## monoclinic La₂CuMnO₆ in C2/m, #12
HSE06 results
electronic dielectric constant: 5.75
optical index n: 2.40
birefringence: 0.088
reflectivity below the band gap: 0.169
electronic polarizability: 17.3 Å³ per formula unit

## rhombohedral CsPt₂Se₃ in R-3m, #166
HSE06 results
electronic dielectric constant: 7.64
optical index n: 2.76
birefringence: 1.031
reflectivity below the band gap: 0.220
electronic polarizability: 27.5 Å³ per formula unit

## monoclinic La₂Ti₄O₁₁ in C2/c, #15
HSE06 results
electronic dielectric constant: 4.49
optical index n: 2.12
birefringence: 0.106
reflectivity below the band gap: 0.129
electronic polarizability: 27.6 Å³ per formula unit

## BiSeCl in Pnma
r2SCAN and r2SCAN+rVV10 results
electronic dielectric constant: 8.02
ionic dielectric constant ε_ion: 26.0
optical index n: 2.83
birefringence: 0.474
reflectivity below the band gap: 0.228
electronic polarizability: 13.3 Å³ per formula unit

## rhombohedral HgCdS₂ in R3m, #160
r2SCAN and r2SCAN+rVV10 results
electronic dielectric constant: 7.61
ionic dielectric constant ε_ion: 7.01
optical index n: 2.76
birefringence: 0.076
reflectivity below the band gap: 0.219
electronic polarizability: 16.6 Å³ per formula unit

## trigonal Mg₂ZnP₂ in P3m1, #156
HSE06 results
electronic dielectric constant: 9.07
optical index n: 3.01
birefringence: 0.083
reflectivity below the band gap: 0.251
electronic polarizability: 15.9 Å³ per formula unit

## rhombohedral KZn₂(BO₃)Cl₂ in R32, #155
r²SCAN results
electronic dielectric constant: 2.40
ionic dielectric constant ε_ion: 2.58
optical index n: 1.55
birefringence: 0.003
reflectivity below the band gap: 0.046
electronic polarizability: 14.1 Å³ per formula unit

## Zn3BeO4 in Pmn21
HSE06 results
electronic dielectric constant: 3.55
optical index n: 1.88
birefringence: 0.021
reflectivity below the band gap: 0.094
electronic polarizability: 9.05 Å³ per formula unit